First-principles data

SrPbTi2O6 (I4mm) by GGA-PBE (remark: doubtful) => hole mass (harmonic mean over directions) 0.943 m_e
Fe2Co2N (P4/mmm), -3.6% equibiaxial strain in (001) by PET-OMat-S (machine-learned potential) => energy relative to the unstrained cell 30.30 meV/atom, mean in-plane stress, positive in tension -12.89 GPa
SrMg2CaH8 (P-3m1) by DFT-LDA => computed smallest direct gap 2.031 eV
AgInFe2Te4 (I-42m), -0.75% biaxial strain in the (001) plane by GGA-PBEsol (remark: doubtful: the cell may not be fully relaxed) => largest spin moment on one atom 2.798 μB, energy relative to the unstrained cell 0.500 meV/atom